r2SCAN+rVV10 predicts that Mn in an interstitial position (Mnᵢ) in tetragonal Pb₃SnTe₄ (P4/mmm, #123) has a binding energy Eb of one inserted Mn atom of -1.27 eV, a lattice volume expansion due to a single manganese interstitial of 19.5 Å³ and a change in the cell's net magnetic moment due to a single manganese interstitial of 3.5 μ_B.
r2SCAN+rVV10 predicts that the (010) surface of YGaSe3 (Cmc21) has an E_vac − E_VBM (semilocal DFT) of 6.45 eV and a χ (semilocal DFT) of 4.85 eV.
DFT-r2SCAN predicts that orthorhombic Pt₂Cu₇ (Cmcm, #63) has a density of 12.44 g/cc, an E_hull (compound itself excluded from the hull) of 91 meV atom⁻¹, an atomisation energy per atom of 4.34 eV per atom and an electronic DOS g(EF) of 0.37 per eV per atom.
DFT-r2SCAN gives the (1 0 -1) surface of triclinic K₄HfO₄ (P-1, #2) a surface energy per unit area of 0.38 J m-2.